DFT results

crystal	symmetry	case	theory	result
Li2IrCl6	R-3, rhombohedral	-	vdW-DF	DOS near EF (about ±0.2 eV) 0.843 states/eV per atom
(110)-oriented L21 ZrCo2Al surface	-	8.5 Å slab	LDA	DOS near EF (about ±0.2 eV) 0.768 states/eV per atom; max. atomic spin moment ms 0.000 μ_B
BaY4In5	P4/mmm	(110) surface, 10.7 Å film	HSE06	DOS near EF (about ±0.2 eV) 0.519 states/eV per atom
Sc6Au5Ag	Cmmm	(010) surface, 7.2 Å film	r2SCAN+SOC	DOS near EF (about ±0.2 eV) 0.935 states/eV per atom